First-principles data

MoCr2 intermetallic (P6_3/mmc) was studied in MACE-MPA-0 (machine-learned potential), where its volume equals 13.2 Å³/atom. Within GGA-PBEsol, CsRbAu2SSe (Pm) (remark: doubtful: it relaxed to a cell whose proportions differ from the given one's by over 8%) is found to have a volume of 36.2 Å³/atom. the platinum palladium telluride PtPd3Te8 (P-3m1) was studied in GGA-PBEsol, where its volume equals 24.0 Å³/atom. FeCo2Ga4 intermetallic (I4/mmm) was studied in PET-OMat-S (machine-learned potential), where its volume equals 13.4 Å³/atom. Mg4SiGeO8 (Pmc21) was studied in r2SCAN meta-GGA, where its volume equals 10.6 Å³/atom. Within PET-OMAD-S (machine-learned potential), LaIr2Ga2 intermetallic (P4/nmm) is found to have a volume of 18.6 Å³/atom. Within PET-OMat-S (machine-learned potential), Zr6CuGa2 intermetallic (P-62m) (remark: doubtful: it relaxed to a cell whose proportions differ from the given one's by over 8%) is found to have a volume of 20.3 Å³/atom. NbSiC2 (Pmn2_1) was studied in r2SCAN+D3(BJ)-ATM, where its volume equals 12.1 Å³/atom. Within PBEsol+D4+SOC, the cesium strontium chloride CsSrCl3 (P4/mbm) is found to have a volume of 33.6 Å³/atom. Sr2MgIn2 intermetallic (P4/mbm) was studied in r2SCAN+D3(BJ), where its volume equals 32.7 Å³/atom. the yttrium tin telluride Y2SnTe4 (C2/m) was studied in r2SCAN meta-GGA, where its volume equals 35.9 Å³/atom. the francium potassium iodide FrKI2 (R-3m) was studied in GGA-PBEsol, where its volume equals 50.4 Å³/atom. the indium gallium aluminum nitride In3GaAl3N7 (Cm) was studied in r2SCAN meta-GGA, where its volume equals 12.6 Å³/atom. Within r2SCAN meta-GGA, the calcium lanthanum indium sulfide Ca2LaInS4 (P2/m) is found to have a volume of 25.6 Å³/atom. Within PET-OMAD-S+D3(BJ) (machine-learned potential), Rb2ZrCl4Br2 (C2/m) (remark: doubtful) is found to have a volume of 28.0 Å³/atom. Ta4VNi (Amm2) was studied in PET-OMat-S (machine-learned potential), where its volume equals 16.2 Å³/atom.